Computed values

| Compound | Space group | Case | Functional | Remark | Result |
|---|---|---|---|---|---|
| ordered CoGe0.4Si0.6 | C2/m | - | r²SCAN | doubtful: it includes the strain energy of another functional's geometry | formation energy -0.12 eV/atom |
| tungsten molybdenum silicide (W2MoSi6) | C222 | (0 0 1) surface, 19.8 Å film | r²SCAN | - | work function 4.20 eV |
| beta-germanium nitride | - | (0001) surface, 7.7 Å film | r²SCAN | - | ionization energy 6.22 eV |
| ordered Zr0.5Ti0.5N | C2/m | - | SevenNet-l3i5 (machine-learned potential) | - | formation energy -1.68 eV/atom |
| lanthanum hexaboride (LaB6) | Pm-3m | (1 1 1) surface, 7.2 Å film | PET-OMAD-S (machine-learned potential) | - | surface energy 1.56 J/m2 |
| HfSSe | - | neutral missing Se atom (v_Se) in a sheet, 36-atom cell, from the pure elements | PW91 | doubtful: it includes the strain energy of another functional's geometry | formation energy 2.92 eV |
| titanium molybdenum silicide (TiMoSi2) | P2_1/m | - | LDA | - | shortest distance between two atoms 2.472 Å |
| intermetallic PtNiZn2 | - | (110) film, about 9 Å thick ({101} on the underlying tetragonal axes), with Co for the outermost Ni | r²SCAN | - | net magnetic moment 0.24 μB/atom |